Calculated properties

With r²SCAN, we obtain for the (100) surface of Ho5Tl2Ga (I4/mcm) a workfunction of 3.68 eV.
With r²SCAN, we obtain for Co3 Si1 Y2 (R-3m) a calculated density of 6.78 g cm⁻³, an energy relative to competing phases of 123 meV per atom, a cohesive energy Ec of 4.82 eV atom⁻¹ and a D(EF) of 0.43 per eV per atom.